First-principles data

a bilayer of PtSSe (Se-Pt-S from the bottom) on H-MoTe2 in AbA CaB stacking, sites lettered from the bottom, anions in capitals, strained to a common lattice by HSE06-D3(BJ) on r²SCAN+rVV10 geometries (remark: not checked against measurements; sensitive to the layer spacing, which this method didn't relax) → energy with respect to AbA BcA stacking 12.55 meV per unit cell